First-principles data

[DFT (r2SCAN)] ordered Ga₀.₅Al₀.₅P (P4̄m2, #115): E_form = -0.63 eV atom⁻¹
[DFT (r2SCAN)] B2 CaCd (Pm3̄m, #221): theoretical E_g = 0.00 eV